the dissociation step *Hf(NH2)Cl2 → *HfCl2 + *NH2 on the (100) facet of HfN terminated by both Hf and N was studied in RPBE//rev-vdW-DF2, where its E_a from the adsorbed reactant equals 0.92 eV.

The (223) surface of Al3Sc (L12 structure, unreconstructed, vicinal to (111), lowest-energy edge termination in PBEsol at midway chemical potentials, whose least coordinated atom is Sc with 7 neighbours, with 0.33 more Sc atoms per period than the crystal and its terraces would have) was studied in RPBE on rescaled PBEsol geometries (remark: not checked against measurements), where its surface energy per unit area (chemical potentials midway between the pure elements' limits) equals 1.21 J/m2.

Within r2SCAN+rVV10, monolayer MoS2 with an adsorbed Ta_3 cluster (remark: this method missed its lab check; reactions weren't searched for, so a lower one may exist) is found to have an energy of the configuration with broken surface bonds relative to the lowest-energy intact one of -3.92 eV.

Within HSE06 on r2SCAN geometries, an O atom (neighbours Ga at 1.86 Å (which has 3 O), Zn at 1.98 Å (4 O), Zn at 2.19 Å (4 O), In at 2.19 Å (5 O); 2.81 Å from the defect) at an O vacancy (charge +1; the missing O was bonded to 1 In, 1 Ga and 2 Zn; nearest metals Ga at 1.7 Å, Zn at 1.8 Å, Zn at 2.0 Å, In at 2.6 Å and Zn at 3.3 Å) in a-In–Ga–Zn–O with cation ratio In:Ga:Zn = 5:1:6 (remark: a learned potential made the glass; this form is never the stable one in HSE06) is found to have a s-channel spin population in the atom's projector augmented-wave sphere of 0.003 electrons and a p-electron spin moment of the atom within its PAW sphere of 0.045 electrons.

the gas-phase reaction BiH3 + H2O → BiH2(OH) + H2 was studied in transition-state theory on r2SCAN-D4//PBE0-D3(BJ) (remark: not checked against measurements; the barrier from the reactants' complex may be much higher), where its log10 k_eff (s⁻¹) per molecule at 100 Pa co-reactant pressure and 200 °C equals -11.6, its log10 k_eff (s⁻¹) per molecule at 100 Pa co-reactant pressure and 300 °C equals -9.0 and its log10 k_eff (s⁻¹) per molecule at 100 Pa co-reactant pressure and 400 °C equals -7.1.

wurtzite-type Al0.75Sc0.25N with calcium substituted on 4.17% and silicon on 4.17% of the cation sites (fully relaxed Al32Sc12Si2Ca2N48 supercell, one special quasi-random structure) was studied in r2SCAN+rVV10 (remark: this method missed its lab check), where its thickness coupling coefficient kt² equals 14.9 %.

Within HSE06//r2SCAN+rVV10, initially bare diamond(100), with symmetric dimers (2×1), after adsorbing 4.0 H per nm² (1.01 nm² cell) (remark: r2SCAN+rVV10 missed its lab check on level shifts; r2SCAN+rVV10's magnetism here may be an artefact) is found to have a valence band maximum of the slab relative to vacuum of -5.77 eV and a LUMO energy of the slab with respect to the vacuum level of -3.20 eV.

Te-doped polar orthorhombic HfO2 (Pca2₁) with Te on 12.5% of cation sites (zero pressure, single Hf28Te4O64 SQS realization, uniform (no nucleation or domain walls) switching via Pbcm with through-plane O displacement past the cations) was studied in r²SCAN (remark: not checked against measurements), where its ΔE_sw (switching barrier) equals 187.2 meV per formula unit, its energy of the polarization-reversed state with respect to the starting state, for a fixed dopant arrangement equals -1.3 meV per formula unit and its P_sp (half the switching charge along c) equals 77.0 μC cm⁻².

Within CCSD(T)//PBE0-D3(BJ), the gas-phase reaction AlH(CH3)I → AlH(CH3) + I (remark: not checked against measurements) is found to have an enthalpy of reaction at 298 K of 358.2 kJ mol⁻¹.

O vacancy in the vicinity of the a-InGaZnO4/a-SiO2 interface (0.8 Å into the amorphous InGaZnO4 from interface 1, total charge 0, reaction: among the atoms of the O vacancy + H2, a step that breaks Ga-H, In-O, In-O, In-Si and O-H and forms Ga-H, In-O, In-O and Si-H) was studied in HSE06 (remark: one path at one site in one model; not checked against measurements), where its formation energy of the initial state from the neutral site and gas-phase H2 equals -0.40 eV and its FS energy referenced to the separated reactants, neutral site and gas-phase H2 equals -0.60 eV.

the Si-terminated MoSi2(10-11) slab (hexagonal bulk structure) with SiH3SiH2 adsorbed was studied in rev-vdW-DF2 (remark: a bond is so stretched that an adsorbate may be little more than its pieces; some starts fell apart, so it may be short-lived), where its net charge of the adsorbed species by Bader analysis equals -0.59 e, its work function change upon adsorption at one adsorbate per 1.07 nm² equals -0.24 eV and its largest harmonic frequency of the adsorbed species equals 2118 cm⁻¹.

pristine a-HfO2 after substitution of S for 10.0 O/nm² (in-plane supercell area: 1.20 nm2) was studied in rev-vdW-DF2//r2SCAN+rVV10 (remark: a rebuilt layer, which a real surface needn't reach; one patch of a glass that a learned potential made; the slab may be too thin), where its vacuum level offset between the modified and unmodified surfaces (modified minus unmodified), referenced to the bulk-like region of the slab equals 1.33 eV.

Y on Al's site paired with one Al vacancy in Al2Y (space group Fd-3m) was studied in r²SCAN (remark: this method missed its lab check on diffusion in compounds), where its migration energy equals 1.57 eV and its sum of defect formation energy and migration barrier, stoichiometric crystal at 300 °C equals 4.85 eV.

wurtzite GaN with Sc on 50% of the cation sites ((0001) film at +1% biaxial strain, one quasi-random Ga24Sc24N48 cell) was studied in r2SCAN+rVV10 (remark: not checked against measurements), where its thickness coupling coefficient kt² equals 34.5 %.

Within rev-vdW-DF2, As_Ni in NiAl(100) (Al-terminated, site depth 4.3 Å) (remark: this method missed its lab check on pure metals; the clean slab may be magnetic) is found to have an As-for-Ni substitutional energy with μ(As) = E(AsH3, gas) − (3/2)E(H2, gas) and μ(Ni) = E(FM bulk Ni) per atom of 1.91 eV.

An O atom (bonded to 2 Ga and 1 Zn; to 2 Ga and 2 Zn without the defect; 2.68 Å from the defect) at interstitial H (charge -1; as H on metal; nearest metals Ga at 1.6 Å, Zn at 2.0 Å, Ga at 2.6 Å, Ga at 2.9 Å and Ga at 3.0 Å) in a-In–Ga–Zn–O with cation ratio In:Ga:Zn = 1:3:2 was studied in r²SCAN (remark: not checked against measurements; a learned potential made the glass; usually not the lowest form at this charge; without the cell's charged background, about 0.2 eV higher per unit of positive charge; with the core hole its sign may differ), where its ΔE_B(O 1s, initial state) with respect to the pristine-film O average equals 0.27 eV and its defect-induced initial-state shift in the O 1s binding energy of the same atom equals 0.22 eV.

Within scalar-relativistic CCSD(T), a system of two uncharged Co atoms in free space (lowest-energy state found, with respect to the isolated atoms) (remark: not checked against measurements) is found to have an interaction energy at a separation of 2 Å of -0.560 eV.

Within transition-state theory on RPBE//r2SCAN+rVV10, the etch step (*Si)2(*SiCl)Si• + CHF3(g) → (*Si)2(*SiCl)SiF + CHF2(g) (the dangling bond taking F from CHF3) on Cl/Si(100)-(2×1) with Cl-Si-Si-Cl dimers (lateral cell size: 1.18 nm²) (remark: r2SCAN+rVV10 missed its lab check on barriers; semilocal DFT tends to lower or remove radicals' barriers) is found to have a log10(r/s⁻¹) for barrier crossing per vacant site from the gas at 1 Torr and 25 °C of -14.8, a log10(r/s⁻¹) for barrier crossing per vacant site from the gas at 1 Torr and 250 °C of -7.2 and a log10(r/s⁻¹) for barrier crossing per vacant site from the gas at 1 Torr and 600 °C of -2.9.

Within HSE06, W in an interstitial position in 4H-SiC (chemical potentials referenced to the elemental phases) (remark: a lower state may be missing; a hybrid suits this metal reservoir poorly; not checked against measurements) is found to have a defect formation energy E^f for a mid-gap Fermi level of 9.62 eV, a thermodynamically stable charge state at E_F = E_VBM + E_g/2 of 1 e, an E_f(q = +4, E_F = E_VBM) of 6.09 eV, an E_f(q = +3, E_F = E_VBM) of 6.26 eV, an E_f(q = +2, E_F = E_VBM) of 6.85 eV and an E_f(q = +1, E_F = E_VBM) of 8.05 eV.

The reaction Si-C + HF → Si-F + H-C of one molecule with one Si-C bond in a-SiCN:H with 39 at.% H (modeled as Si36N22C28H54) (a single typical 1.89 Å bond between the attacked Si (bound to 3 N, 1 C) and the leaving C (bound to 2 H, 2 Si, angles to the bond 107°, 110°, 115°)) was studied in transition-state theory on r2SCAN+rVV10 (remark: not checked against measurements; the glass is a bond-switching model; no tunnelling or back reaction), where its log10 prefactor (s⁻¹, incl. ZPE term, 25 °C) equals 14.1, its log10(k/s⁻¹) at 400 °C, with the molecule already next to the bond equals -2.4, its log10 of the reaction rate per bond in s⁻¹ at 400 °C, in equilibrium with the gas at 1 bar equals -6.9, its log10 prefactor (s⁻¹, incl. ZPE term, 400 °C) equals 13.3, its log10(k/s⁻¹) at 900 °C, with the molecule already next to the bond equals 4.1 and its log10 of the reaction rate per bond in s⁻¹ at 900 °C, in equilibrium with the gas at 1 bar equals -1.4.

A defect pair of a Zr atom occupying a Si lattice site and Na in an interstitial position in alpha-quartz SiO2 (space group P3221, no. 154) (defect charge of +1) was studied in r²SCAN (remark: such values missed their lab check), where its initial-state O 1s core-level binding energy shift relative to the pristine crystal for an atom 1.4 Å from the defect center equals 0.79 eV, its initial-state O 1s core-level binding energy shift relative to the pristine crystal for an atom 1.5 Å from the defect center equals 0.80 eV, its initial-state Si 2p core-level binding energy shift relative to the pristine crystal for an atom 2.8 Å from the defect center equals 0.71 eV, its initial-state O 1s core-level binding energy shift relative to the pristine crystal for an atom 2.9 Å from the defect center equals 0.44 eV, its initial-state O 1s core-level binding energy shift relative to the pristine crystal for an atom 3.1 Å from the defect center equals 0.44 eV and its initial-state O 1s core-level binding energy shift relative to the pristine crystal for an atom 3.3 Å from the defect center equals 1.04 eV.

the gas-phase dissociative ionization e⁻ + Mo(allyl)3 → Mo(allyl)2 + allyl⁺ + 2 e⁻ was studied in PBE0-D3(BJ)//ωB97X-D3(BJ) (remark: not checked against measurements; a ground state's spin is unsure), where its thermodynamic threshold energy at 0 K equals 10.70 eV.

P21/c Hf0.5Zr0.5O2 with 6.25% of the cations replaced by La, charge-balanced by O vacancies at 1.56% site concentration (epitaxial constraint: polar phase (111), biaxial strain -3%, orientation of lowest energy for this phase, 1 SQS, Hf15Zr15La2O63) was studied in r2SCAN+rVV10 (remark: not checked against measurements), where its average clamped static dielectric constant equals 20.2, its static relative permittivity perpendicular to the film, strain fixed, long axis ~55° and twofold axis ~55° from the normal, normal in its acute angle equals 21.0, its mean high-frequency relative permittivity equals 4.80, its smallest eigenvalue of the static ε_r tensor at zero strain change equals 16.1, its intermediate principal clamped static permittivity ε^S equals 20.6 and its largest principal static relative permittivity ε^S equals 24.0.

Rh4Pb5 (space group Fmmm, no. 69) (structure optimized with r2SCAN, axes chosen so that c > b > a) was studied in LAK + Boltzmann transport with a constant mean free path (remark: not checked against measurements), where its three-axis-averaged transverse orbital Δρ/ρ(0) at Bℓ = 100 T nm (ℓ the mean free path) equals 4.9 %, its three-axis-averaged transverse orbital Δρ/ρ(0) at Bℓ = 1000 T nm (ℓ the mean free path) equals 86 %, its ordinary (orbital) longitudinal magnetoresistance averaged over three axes at a field–mean-free-path product of 100 T nm equals 2.5 % and its ordinary (orbital) longitudinal magnetoresistance averaged over three axes at a field–mean-free-path product of 1000 T nm equals 28 %.